Formula; Space group; System; Functional; Average outward movement of the atoms coordinating the defect site [Å]; Largest displacement of a host atom [Å]
monoclinic Ti3Se2O4; C2; neutral point defect V(O) (site 2 of 3), 27-atom cell; DFT-PBE; -0.213; 0.396
tetragonal Hf2V2GeSi; P4mm; neutral point defect Vac(Hf) (13-fold site), 24-atom cell; DFT-PBEsol; -0.018; 0.087
Nb3CN2; P-6m2; neutral N-on-C antisite, 24-atom cell; DFT-PBEsol; 0.003; 0.012
monoclinic GeSi2; C2/m; neutral point defect V(Ge), 36-atom cell; DFT-PBE; -0.157; 0.180
Li2HfMoO6; R3; neutral Li vacancy (3-fold site), 40-atom cell; DFT-PBEsol; 0.175; 1.294
spinel germanium nitride; -; neutral point defect V(Ge) (4-fold site), 28-atom cell; DFT-PBEsol; 0.276; 0.286
1T-platinum ditelluride; -; neutral point defect V(Te), 27-atom cell; PBE+D3(BJ); 0.108; 0.227
hexagonal CrMoN2; P6_3/mmc; neutral point defect V(Cr), 32-atom cell; DFT-PBEsol; 0.042; 0.084
MoSeTe; P-6m2; neutral Se-on-Te antisite, under -0.75% of biaxial strain in the (0001) plane, 24-atom cell; rev-vdW-DF2; -0.033; 0.033
rhombohedral CdSnF6; R-3; neutral point defect Sn(Cd), 32-atom cell; DFT-PBE; 0.097; 0.157
TaWMo2Se8; Pmm2; neutral Mo vacancy (site 2 of 2), 24-atom cell; PBE+D3(BJ); -0.042; 0.054
hexagonal zinc sulphide; -; neutral point defect V(Zn), 36-atom cell; DFT-PBEsol; -0.078; 0.100